Relaxed structures from a DFT study of Cl on C's site at the C core of the Frank partial of vacancy type in SiC (P63mc)

They can include metastable forms and reference structures, such as a clean host or a free molecule. Learned potentials proposed many of the starting structures, and made any amorphous part.

The defect in the dipole's cell (C359ClSi360, charge -1), relaxed in r2SCAN:
720
Lattice="15.9459 -19.0004 0.0069 16.0182 19.0004 0.1043 0 0 12.3107" pbc="T T T"
C 15.937 -9.07 0.031
Si 19.472 -8.42 0.049
C 14.196 -6.487 0.043
Si 21.263 -10.862 0.052
C 21.253 -8.983 0.055
Si 24.802 -8.02 0.069
C 19.481 -6.538 0.064
Si 15.982 -5.925 0.059
Si 21.237 -5.85 0.069
C 16.027 -4.056 0.087
C 21.25 -3.993 0.08
C 10.71 -3.718 0.055
Si 17.794 -3.43 0.088
Si 12.549 -3.34 0.088
Si 22.99 -3.298 0.07
C 17.864 -1.562 0.111
Si 16.129 -0.932 0.128
Si 21.348 -0.896 0.101
C 16.106 0.932 0.148
C 21.236 0.92 0.14
Si 19.523 1.543 0.131
C 8.986 2.875 0.124
C 14.29 3.412 0.142
C 19.486 3.417 0.114
Si 10.772 3.769 0.138
Si 21.257 3.962 0.103
Si 16.035 4.055 0.126
C 10.7 5.622 0.114
Si 7.127 5.781 0.065
C 21.278 5.835 0.09
C 16.011 5.93 0.107
Si 12.475 6.39 0.109
Si 17.777 6.563 0.097
C 7.128 7.673 0.071
C 12.475 8.265 0.093
C 17.77 8.457 0.082
Si 10.672 8.71 0.084
Si 15.997 9.075 0.084
C 10.668 10.581 0.07
C 12.684 -1.512 0.164
Si 10.977 -0.878 0.219
Si 14.38 1.55 0.177
C 11.02 0.917 0.273
Si 9.205 1.007 0.394
Si 6.313 -0.317 1.09
C 4.455 -0.453 1.328
C 8.002 -3.356 1.395
Si 4.426 -2.391 1.419
Si 0.788 0.322 1.446
C 16.787 -16.751 1.486
C 18.622 -14.193 1.535
C 13.239 -14.035 1.518
Si 15.029 -13.486 1.527
C 15.046 -11.566 1.55
C 9.734 -11.105 1.526
Si 13.286 -10.823 1.543
C 7.947 -8.402 1.504
Si 11.515 -8.154 1.54
C 6.166 -5.699 1.475
Si 7.975 -5.26 1.459
C 2.608 -2.94 1.452
Cl 6.379 2.152 1.494
Si 2.649 2.884 1.488
Si 20.395 -13.487 1.564
C 20.401 -11.57 1.58
Si 18.603 -10.98 1.568
C 18.598 -9.085 1.582
C 13.268 -8.929 1.556
C 23.927 -8.731 1.607
Si 16.828 -8.448 1.576
Si 22.119 -8.287 1.599
C 16.843 -6.562 1.596
C 22.118 -6.426 1.606
C 11.521 -6.271 1.553
Si 18.61 -5.926 1.604
Si 13.34 -5.834 1.584
Si 23.866 -5.691 1.607
C 18.643 -4.059 1.623
C 13.396 -3.983 1.623
C 23.842 -3.88 1.609
Si 15.182 -3.415 1.63
Si 20.396 -3.393 1.622
Si 9.819 -3.029 1.596
Si 25.487 -2.945 1.606
C 29.113 -2.931 1.595
C 20.482 -1.541 1.639
Si 24.215 -1.063 1.599
C 30.905 -0.306 1.574
C 25.293 0.466 1.56
Si 27.188 0.527 1.582
C 27.376 2.522 1.601
Si 29.185 3.024 1.603
C 22.096 3.347 1.642
Si 23.884 3.777 1.609
C 8.073 5.328 1.633
C 23.937 5.637 1.613
C 18.641 5.925 1.638
Si 25.756 5.991 1.62
Si 15.135 6.539 1.645
Si 20.423 6.488 1.629
C 9.814 8.022 1.631
Si 7.989 8.401 1.613
C 15.126 8.424 1.628
C 20.419 8.376 1.617
Si 23.995 8.704 1.616
Si 13.337 8.954 1.629
Si 18.66 9.062 1.619
C 13.322 10.849 1.613
C 18.641 10.963 1.606
Si 11.514 11.32 1.609
Si 22.204 11.39 1.602
Si 16.857 11.622 1.607
C 11.497 13.228 1.601
C 16.835 13.54 1.592
Si 13.218 14.098 1.597
Si 18.627 14.142 1.581
Si 14.97 16.755 1.577
C 15.269 -1.552 1.668
Si 13.546 -0.916 1.7
Si 18.728 -0.93 1.65
C 13.55 0.927 1.727
C 18.668 0.929 1.67
Si 22.191 1.479 1.687
Si 16.946 1.561 1.682
C 11.683 3.325 1.696
C 16.889 3.439 1.666
Si 8.363 3.551 1.679
Si 13.422 3.996 1.68
Si 18.645 4.046 1.653
C 13.375 5.847 1.654
Si 9.829 6.165 1.65
C 9.944 -1.19 1.786
Si 11.816 1.503 1.787
C 8.743 -0.096 2.023
C 7.294 -0.624 2.582
Si 7.188 -2.57 2.904
Si 3.557 0.285 2.918
C 14.047 -16.691 3.032
Si 15.867 -16.096 3.035
Si 8.85 -7.868 3.043
C 8.836 -5.967 3.018
Si 5.312 -4.979 3.009
C 5.344 -3.035 2.967
C 1.723 -0.333 2.967
C 3.562 2.233 3.015
C 15.916 -14.169 3.06
Si 17.704 -13.541 3.08
Si 12.382 -13.3 3.06
C 17.72 -11.624 3.102
C 12.389 -11.383 3.078
Si 15.941 -10.963 3.094
Si 21.259 -10.859 3.135
Si 10.638 -10.579 3.067
C 15.936 -9.068 3.109
C 21.251 -8.98 3.133
C 10.604 -8.684 3.073
Si 14.178 -8.364 3.101
Si 19.471 -8.418 3.127
Si 24.803 -8.018 3.149
C 14.196 -6.486 3.121
C 19.48 -6.536 3.142
C 24.802 -6.155 3.146
Si 15.981 -5.924 3.137
Si 21.236 -5.85 3.146
Si 10.663 -5.583 3.091
Si 26.521 -5.241 3.147
C 10.708 -3.716 3.133
Si 22.99 -3.298 3.148
C 26.491 -3.32 3.144
Si 28.159 -2.318 3.134
C 23.148 -1.415 3.146
C 28.083 -0.27 3.121
Si 29.96 0.353 3.119
Si 24.454 1.26 3.087
C 24.711 3.098 3.141
Si 26.542 3.315 3.144
C 5.381 4.974 3.103
C 21.305 10.83 3.143
Si 14.177 11.559 3.15
Si 19.539 11.567 3.142
C 14.148 13.496 3.138
C 19.527 13.489 3.123
Si 15.927 14.183 3.13
C 15.904 16.112 3.115
Si 17.721 16.738 3.098
C 16.027 -4.056 3.164
C 21.25 -3.992 3.158
Si 17.794 -3.43 3.166
Si 12.549 -3.34 3.166
C 17.864 -1.562 3.189
C 12.684 -1.512 3.241
Si 16.129 -0.932 3.206
Si 21.348 -0.896 3.179
C 16.105 0.931 3.225
C 21.236 0.92 3.218
Si 19.523 1.543 3.209
C 9.019 2.881 3.225
C 14.29 3.412 3.223
C 19.486 3.417 3.192
Si 10.781 3.774 3.239
Si 21.257 3.962 3.181
Si 16.036 4.055 3.205
C 26.609 5.248 3.158
C 10.705 5.626 3.197
Si 7.122 5.804 3.168
C 21.278 5.835 3.168
C 16.011 5.93 3.186
Si 23.079 6.309 3.155
Si 12.477 6.392 3.194
Si 17.777 6.563 3.176
C 7.129 7.69 3.154
C 23.078 8.191 3.154
C 12.476 8.266 3.173
C 17.77 8.457 3.161
Si 10.673 8.711 3.172
Si 21.324 8.935 3.154
Si 15.997 9.076 3.165
C 10.668 10.582 3.152
C 15.975 10.977 3.15
Si 10.976 -0.877 3.297
C 11.021 0.915 3.348
Si 14.379 1.55 3.255
Si 9.203 1.01 3.463
Si 5.141 3.146 3.49
Si 6.34 0.225 4.276
C 4.491 -0.362 4.419
Si 7.974 -5.25 4.541
C 8.002 -3.344 4.482
C 2.63 -2.91 4.529
Si 4.455 -2.323 4.494
Si 0.785 0.322 4.524
C 16.776 -16.75 4.569
C 18.605 -14.178 4.616
C 13.239 -14.035 4.595
Si 15.03 -13.486 4.604
C 15.046 -11.565 4.627
C 9.734 -11.104 4.603
Si 13.286 -10.823 4.62
C 13.268 -8.929 4.633
C 7.947 -8.4 4.582
Si 11.515 -8.153 4.618
C 11.521 -6.269 4.63
C 6.167 -5.693 4.555
C 25.292 0.467 4.637
C 6.37 2.282 4.574
Si 2.65 2.894 4.584
Si 20.385 -13.473 4.665
C 20.395 -11.551 4.674
Si 18.601 -10.974 4.651
C 18.595 -9.08 4.66
C 23.928 -8.728 4.687
Si 16.827 -8.446 4.654
Si 22.119 -8.286 4.678
C 16.842 -6.56 4.674
C 22.118 -6.425 4.684
Si 18.609 -5.925 4.682
Si 13.34 -5.833 4.662
Si 23.867 -5.691 4.685
C 18.643 -4.058 4.701
C 13.395 -3.983 4.701
C 23.842 -3.88 4.687
Si 15.182 -3.415 4.708
Si 20.396 -3.393 4.7
Si 9.819 -3.024 4.677
Si 25.487 -2.945 4.684
C 29.113 -2.931 4.673
C 15.269 -1.552 4.746
C 20.482 -1.541 4.717
Si 24.215 -1.062 4.677
Si 18.728 -0.93 4.728
C 30.903 -0.306 4.651
Si 27.187 0.527 4.659
C 18.667 0.929 4.748
C 27.375 2.522 4.678
Si 29.185 3.024 4.68
Si 8.037 3.332 4.725
C 22.097 3.346 4.72
C 16.889 3.439 4.744
Si 23.884 3.777 4.686
Si 18.645 4.046 4.731
C 8.029 5.238 4.702
C 23.937 5.637 4.691
C 13.377 5.845 4.734
C 18.641 5.926 4.716
Si 25.756 5.991 4.698
Si 9.787 6.12 4.728
Si 15.134 6.538 4.724
Si 20.423 6.488 4.707
C 9.801 7.998 4.707
Si 7.988 8.403 4.695
C 15.126 8.424 4.707
C 20.419 8.377 4.695
Si 23.995 8.705 4.694
Si 13.337 8.952 4.709
Si 18.66 9.064 4.697
C 13.321 10.849 4.692
C 18.643 10.966 4.684
Si 11.514 11.319 4.69
Si 22.204 11.394 4.68
Si 16.861 11.628 4.685
C 11.497 13.229 4.68
C 16.843 13.551 4.67
Si 13.217 14.099 4.676
Si 18.639 14.162 4.659
Si 14.971 16.756 4.655
Si 13.546 -0.916 4.778
C 13.551 0.927 4.804
Si 22.191 1.478 4.765
Si 16.946 1.56 4.759
C 11.686 3.323 4.783
Si 13.421 3.994 4.763
C 9.947 -1.188 4.867
Si 11.817 1.503 4.864
C 8.762 -0.081 5.103
C 7.279 -0.566 5.653
C 5.347 -3.013 6.042
Si 7.179 -2.524 5.966
C 1.72 -0.329 6.045
Si 3.554 0.302 6.004
C 14.043 -16.691 6.112
Si 15.862 -16.097 6.112
C 15.912 -14.169 6.141
Si 12.382 -13.3 6.138
Si 10.638 -10.579 6.145
Si 8.849 -7.866 6.12
C 8.836 -5.964 6.095
Si 5.314 -4.964 6.084
C 3.57 2.226 6.104
Si 5.367 2.939 6.104
Si 17.7 -13.541 6.155
C 17.716 -11.624 6.183
C 12.389 -11.383 6.155
Si 15.939 -10.962 6.172
Si 21.264 -10.858 6.212
C 15.936 -9.067 6.187
C 21.254 -8.978 6.214
C 10.603 -8.683 6.151
Si 14.178 -8.364 6.179
Si 19.473 -8.419 6.205
Si 24.802 -8.02 6.227
C 14.196 -6.486 6.199
C 19.48 -6.537 6.219
C 24.802 -6.156 6.224
Si 15.981 -5.924 6.215
Si 21.237 -5.85 6.225
Si 10.663 -5.581 6.168
Si 26.52 -5.241 6.225
C 16.028 -4.056 6.242
C 21.25 -3.992 6.236
C 10.709 -3.714 6.212
Si 17.794 -3.43 6.244
Si 12.549 -3.339 6.244
Si 22.99 -3.298 6.226
C 26.491 -3.32 6.222
Si 28.159 -2.318 6.211
C 23.148 -1.415 6.223
C 28.082 -0.27 6.199
Si 29.959 0.353 6.196
Si 24.454 1.259 6.167
C 24.711 3.097 6.218
Si 26.541 3.315 6.222
C 5.386 4.91 6.181
C 26.608 5.247 6.235
Si 7.115 5.773 6.237
C 21.278 5.835 6.246
Si 23.079 6.309 6.232
C 7.13 7.674 6.227
C 23.078 8.191 6.231
C 12.471 8.26 6.249
C 17.77 8.458 6.239
Si 10.666 8.698 6.246
Si 21.324 8.937 6.232
Si 15.997 9.077 6.242
C 10.666 10.575 6.228
C 21.305 10.833 6.221
C 15.976 10.98 6.227
Si 14.178 11.559 6.227
Si 19.541 11.573 6.219
C 14.15 13.497 6.215
C 19.531 13.497 6.201
Si 15.929 14.187 6.207
C 15.907 16.114 6.192
Si 17.725 16.745 6.172
C 17.864 -1.562 6.267
C 12.685 -1.512 6.32
Si 16.129 -0.932 6.284
Si 21.348 -0.896 6.256
C 16.105 0.931 6.303
C 21.236 0.92 6.295
Si 14.378 1.549 6.333
Si 19.523 1.543 6.286
C 8.984 2.869 6.275
C 14.29 3.411 6.302
C 19.486 3.417 6.269
Si 10.733 3.753 6.305
Si 21.257 3.962 6.259
Si 16.035 4.055 6.284
C 10.691 5.611 6.269
C 16.011 5.929 6.264
Si 12.464 6.383 6.268
Si 17.777 6.563 6.254
Si 10.977 -0.874 6.374
C 11.03 0.917 6.429
Si 9.213 1.02 6.533
Si 6.341 0.226 7.353
C 7.999 -3.329 7.549
C 4.491 -0.366 7.499
C 16.778 -16.751 7.643
C 6.168 -5.688 7.63
Si 7.973 -5.242 7.612
C 2.63 -2.908 7.607
Si 4.456 -2.317 7.571
Si 0.784 0.323 7.598
C 6.34 2.301 7.63
Si 2.648 2.877 7.637
C 18.618 -14.193 7.687
C 13.237 -14.035 7.674
Si 15.027 -13.486 7.682
Si 20.401 -13.492 7.716
C 15.044 -11.566 7.706
C 20.399 -11.568 7.743
C 9.734 -11.105 7.681
Si 18.604 -10.979 7.726
Si 13.286 -10.823 7.698
C 18.598 -9.085 7.738
C 13.268 -8.929 7.711
C 7.946 -8.402 7.658
Si 16.828 -8.448 7.732
Si 11.516 -8.154 7.695
C 11.522 -6.27 7.707
Si 13.341 -5.833 7.739
C 29.113 -2.931 7.75
C 30.902 -0.306 7.729
C 25.292 0.466 7.716
Si 27.187 0.527 7.737
C 16.844 13.552 7.747
Si 18.64 14.164 7.736
Si 14.971 16.756 7.732
C 23.928 -8.735 7.764
Si 22.121 -8.287 7.755
C 16.843 -6.562 7.751
C 22.119 -6.426 7.763
Si 18.61 -5.926 7.76
Si 23.867 -5.692 7.763
C 18.643 -4.059 7.779
C 13.397 -3.983 7.778
C 23.842 -3.88 7.764
Si 15.182 -3.415 7.786
Si 20.396 -3.393 7.778
Si 9.817 -3.019 7.752
Si 25.487 -2.945 7.762
C 15.27 -1.552 7.824
C 20.482 -1.541 7.795
Si 24.215 -1.063 7.754
Si 18.728 -0.93 7.806
C 18.668 0.929 7.826
Si 22.191 1.478 7.843
Si 16.946 1.56 7.837
C 27.374 2.522 7.757
Si 29.182 3.024 7.758
Si 8.03 3.317 7.787
C 22.097 3.346 7.798
C 16.89 3.438 7.822
Si 23.884 3.777 7.764
Si 13.41 3.992 7.836
Si 18.646 4.046 7.808
C 8.034 5.227 7.779
C 23.937 5.637 7.768
C 13.371 5.843 7.809
C 18.641 5.925 7.793
Si 25.755 5.991 7.775
Si 9.781 6.109 7.801
Si 15.131 6.537 7.8
Si 20.423 6.488 7.784
C 9.801 7.991 7.786
Si 7.987 8.393 7.767
C 15.124 8.423 7.783
C 20.419 8.377 7.772
Si 23.994 8.704 7.77
Si 13.334 8.95 7.784
Si 18.66 9.065 7.774
C 13.321 10.847 7.768
C 18.644 10.967 7.76
Si 11.513 11.316 7.765
Si 22.205 11.396 7.756
Si 16.862 11.629 7.762
C 11.497 13.227 7.756
Si 13.218 14.098 7.752
C 9.943 -1.184 7.943
Si 13.546 -0.916 7.855
C 13.552 0.927 7.884
Si 11.818 1.505 7.942
C 11.672 3.322 7.852
C 8.754 -0.075 8.182
C 7.275 -0.57 8.735
Si 7.179 -2.534 9.04
C 5.347 -3.019 9.118
C 1.72 -0.328 9.123
Si 3.556 0.298 9.068
C 14.043 -16.692 9.188
Si 15.861 -16.097 9.184
C 15.915 -14.17 9.216
Si 17.705 -13.547 9.225
Si 12.381 -13.3 9.216
C 12.388 -11.383 9.233
Si 15.94 -10.964 9.249
Si 10.638 -10.58 9.222
C 10.604 -8.685 9.228
Si 8.851 -7.87 9.194
C 8.839 -5.971 9.165
Si 10.664 -5.583 9.243
Si 5.315 -4.969 9.161
Si 24.454 1.26 9.243
C 3.583 2.237 9.164
Si 5.39 2.923 9.156
C 5.383 4.886 9.243
Si 17.724 16.744 9.249
C 17.718 -11.629 9.257
Si 21.266 -10.866 9.283
C 15.937 -9.069 9.265
C 21.254 -8.985 9.289
Si 14.178 -8.365 9.256
Si 19.474 -8.421 9.282
Si 24.802 -8.022 9.303
C 14.196 -6.487 9.277
C 19.481 -6.539 9.297
C 24.802 -6.158 9.301
Si 15.982 -5.925 9.292
Si 21.237 -5.85 9.302
Si 26.52 -5.242 9.301
C 16.028 -4.056 9.32
C 21.25 -3.993 9.314
C 10.71 -3.715 9.286
Si 17.794 -3.43 9.321
Si 12.55 -3.339 9.32
Si 22.99 -3.298 9.304
C 26.491 -3.321 9.299
Si 28.159 -2.319 9.288
C 17.864 -1.562 9.344
C 23.148 -1.415 9.301
Si 21.348 -0.896 9.334
C 28.082 -0.271 9.277
Si 29.958 0.352 9.273
C 24.711 3.097 9.296
Si 26.541 3.315 9.3
C 19.487 3.417 9.347
Si 21.257 3.962 9.336
C 26.608 5.247 9.313
C 10.69 5.61 9.347
Si 7.119 5.764 9.299
C 21.278 5.835 9.323
C 16.01 5.929 9.339
Si 23.079 6.308 9.31
Si 12.464 6.383 9.344
Si 17.777 6.563 9.33
C 7.13 7.666 9.303
C 23.078 8.19 9.309
C 12.471 8.259 9.327
C 17.769 8.457 9.315
Si 10.666 8.697 9.32
Si 21.324 8.936 9.308
Si 15.997 9.076 9.317
C 10.666 10.574 9.305
C 21.305 10.831 9.296
C 15.976 10.979 9.303
Si 14.178 11.559 9.303
Si 19.541 11.571 9.296
C 14.15 13.497 9.292
C 19.53 13.495 9.278
Si 15.929 14.186 9.284
C 15.906 16.114 9.27
C 12.684 -1.512 9.397
Si 16.129 -0.932 9.361
C 16.105 0.931 9.381
C 21.236 0.92 9.373
Si 14.379 1.55 9.41
Si 19.523 1.543 9.364
C 8.978 2.865 9.358
C 14.289 3.411 9.375
Si 10.732 3.752 9.377
Si 16.034 4.055 9.359
Si 10.976 -0.876 9.45
C 11.028 0.916 9.508
Si 9.212 1.017 9.611
Si 6.344 0.185 10.415
C 8.01 -3.367 10.611
Si 4.45 -2.337 10.643
C 4.49 -0.374 10.573
C 16.777 -16.755 10.717
C 7.948 -8.403 10.735
C 6.169 -5.7 10.705
Si 7.978 -5.266 10.684
C 2.626 -2.914 10.684
Si 0.781 0.316 10.675
C 6.347 2.288 10.703
Si 2.634 2.883 10.693
C 18.615 -14.195 10.764
C 13.239 -14.036 10.751
Si 15.029 -13.486 10.759
Si 20.392 -13.492 10.772
C 15.045 -11.567 10.783
C 20.403 -11.576 10.817
C 9.734 -11.105 10.759
Si 18.603 -10.984 10.802
Si 13.286 -10.823 10.775
C 18.6 -9.089 10.815
C 13.268 -8.93 10.788
C 23.927 -8.735 10.84
Si 16.829 -8.45 10.809
Si 22.12 -8.288 10.831
Si 11.515 -8.155 10.772
C 16.844 -6.563 10.829
C 22.119 -6.427 10.84
C 11.522 -6.27 10.784
Si 18.61 -5.927 10.837
Si 13.341 -5.834 10.817
Si 23.867 -5.692 10.84
C 23.842 -3.88 10.842
Si 9.822 -3.03 10.828
Si 25.487 -2.945 10.839
C 29.113 -2.931 10.827
Si 24.215 -1.062 10.832
C 30.901 -0.307 10.807
C 25.292 0.467 10.793
Si 27.187 0.527 10.814
C 27.375 2.522 10.835
Si 29.184 3.024 10.836
Si 23.884 3.777 10.842
C 23.936 5.636 10.846
Si 7.987 8.395 10.841
C 20.419 8.377 10.849
Si 23.995 8.703 10.848
C 13.321 10.848 10.844
C 18.642 10.964 10.837
Si 11.514 11.318 10.84
Si 22.204 11.389 10.833
Si 16.86 11.626 10.839
C 11.497 13.228 10.833
C 16.842 13.549 10.825
Si 13.217 14.098 10.829
Si 18.637 14.158 10.813
Si 14.969 16.754 10.809
C 18.643 -4.059 10.856
C 13.396 -3.983 10.856
Si 15.182 -3.415 10.863
Si 20.396 -3.393 10.856
C 15.269 -1.552 10.901
C 20.482 -1.541 10.872
Si 13.546 -0.916 10.932
Si 18.728 -0.93 10.883
C 18.668 0.929 10.903
Si 22.191 1.478 10.92
Si 16.946 1.561 10.915
Si 8.037 3.334 10.863
C 11.681 3.323 10.922
C 22.096 3.346 10.875
C 16.889 3.439 10.898
Si 13.418 3.994 10.91
Si 18.645 4.046 10.885
C 8.032 5.234 10.857
C 13.375 5.845 10.884
C 18.641 5.925 10.87
Si 25.755 5.99 10.853
Si 9.789 6.118 10.876
Si 15.133 6.538 10.876
Si 20.423 6.488 10.861
C 9.801 7.996 10.865
C 15.125 8.423 10.86
Si 13.336 8.951 10.86
Si 18.66 9.063 10.851
C 9.946 -1.192 11.021
C 13.551 0.927 10.962
Si 11.818 1.504 11.019
C 8.752 -0.1 11.267
C 7.285 -0.675 11.754
Si 5.243 3.004 12.016
Si 7.181 -2.615 12.1
Si 3.551 0.271 12.145
C 8.838 -5.971 12.247
Si 5.309 -4.993 12.235
C 5.334 -3.051 12.189
C 1.718 -0.333 12.2
C 3.567 2.226 12.239
C 14.047 -16.692 12.266
Si 15.866 -16.097 12.267
C 15.917 -14.17 12.294
Si 17.706 -13.548 12.308
Si 12.382 -13.3 12.293
C 17.719 -11.63 12.334
C 12.389 -11.383 12.311
Si 15.94 -10.964 12.326
Si 10.638 -10.58 12.3
C 10.604 -8.685 12.305
Si 14.178 -8.365 12.334
Si 8.85 -7.871 12.274
Si 10.664 -5.585 12.323
Si 24.455 1.259 12.322
C 5.385 4.877 12.328
C 15.903 16.111 12.347
Si 17.719 16.734 12.326
C 24.802 -6.156 12.379
Si 26.521 -5.242 12.379
C 26.491 -3.32 12.377
Si 28.159 -2.319 12.366
C 23.148 -1.415 12.379
C 28.083 -0.27 12.354
Si 29.96 0.352 12.352
C 24.711 3.097 12.374
Si 26.541 3.315 12.377
C 26.609 5.247 12.391
Si 23.079 6.309 12.387
C 23.078 8.19 12.387
Si 21.324 8.934 12.386
C 21.304 10.829 12.375
C 15.975 10.977 12.38
Si 14.177 11.558 12.381
Si 19.538 11.564 12.374
C 14.148 13.496 12.369
C 19.524 13.484 12.356
Si 15.926 14.182 12.362
